compound, space group, case, method, lowest Γ-point phonon frequency excluding acoustic modes (imaginary reported as negative) [cm-1]
trigonal CGe4Si, P3m1, uniaxially strained by +1.5% along [1-100], DFT-r2SCAN, 69.83